Calculated properties

crystal & symmetry & system & functional & remark & binding energy of the solute–vacancy pair (positive values mean binding) [eV] \\
\hline
vanadium(III) nitride & #187 & vacancy-mediated Si diffusion, replacing nitrogen, with a nitrogen-site vacancy as its partner & DFT-r2SCAN & not checked against measurements; a structure wasn't relaxed in its final electronic state & 0.57 \\